rev-vdW-DF2//r2SCAN+rVV10 gives the reaction O-InEt2* + O3 → O-InEt(OOOEt)* (oxidant's insertion; following O-H* + InEt3 → O-InEt2* + C2H6; the grafted In is bonded to one O and one OH of the surface) on α-cristobalite SiO2(101) with 4.9 single Si-OH groups per nm² (periodic surface cell, 1.63 nm²) (remark: not checked against measurements; an electron probably moves on adsorption; its electronic state is in doubt; one determinant describes ozone poorly; the surface has already gained unpaired spins) a ΔE‡ (from the adsorbed state) of 0.04 eV.